Calculated properties

Formula; Space group; Case; Functional; Remark; Isotropic component of the aluminum-27 hyperfine interaction [MHz]; b(²⁷Al) = (A_∥ − A_iso)/2 [MHz]
alpha-Al2O3; R-3c; vacancy of Al, charge +1, spin 1, about C1 symmetry, nucleus: Al with 6 O at 1.84 to 2.01 Å, 1.87 Å from the atom with the most spin, mean of 2 alike; PBEsol on HSE06 geometries; "the state is in doubt; the isotropic part lacks core polarization"; -8.11; 0.47